Computed values

| formula | space group | system | functional | remark | ballistic conductance divided by width (Gb/W) [G₀/nm] | G_ballistic/A [×10¹⁵ S/m²] | ballistic conductance per unit area normalised by its bulk value | conductivity relative to bulk at the same constant relaxation time |
|---|---|---|---|---|---|---|---|---|
| cubic PtAl2 | Fm-3m, #225 | substrate-free layer, 0.83 nm thick, parallel to the (110) plane, 4-layer slab at 300 K, current in the [001] direction | PBEsol on rescaled r2SCAN geometries | not checked against measurements | 6.73 | 0.626 | 0.679 | 0.477 |